Calculated properties

We ran r²SCAN+rVV10 on HfO2 (orthorhombic, Pca21, polar) with 1.56% of the anions replaced by N and 1.56% by H (zero stress, Hf32O62NH supercell, single domain, axis 1 ∥ long axis, axis 3 ∥ P (fluorite reference)) and found that its clamped-ion piezoelectric constant e33 is 0.62 C/m², its internal-strain part of the piezoelectric constant e33 is -1.83 C/m² and its clamped-ion elastic constant C33 is 454 GPa.
When polar orthorhombic (Pca21) Hf0.5Zr0.5O2 with Zn on 3.12% of the cation sites and compensating vacancies on 1.56% of the O sites ((111) film at +2% biaxial strain, one quasi-random Zr16Hf15ZnO63 cell, single domain, axis 1 the long one and 3 along the polarization as counted from fluorite) is calculated with r²SCAN+rVV10, the clamped-ion piezoelectric constant e33 is 0.58 C/m², the internal-strain part of the piezoelectric constant e33 is -1.83 C/m² and the clamped-ion elastic constant C33 is 415 GPa.
When Si-substituted Pca2₁ Hf0.25Zr0.75O2, 6.25% of cation sites (cell and ions relaxed to zero stress, single Zr23Hf7Si2O64 SQS cell, single-domain state, 1 along the long axis, 3 along P measured from the fluorite phase) is calculated with r²SCAN+rVV10 (remark: a more distorted form of the stress-free polar phase is lower), the clamped-ion piezoelectric constant e33 is 0.54 C/m², the internal-strain part of the piezoelectric constant e33 is -2.62 C/m² and the clamped-ion elastic constant C33 is 448 GPa.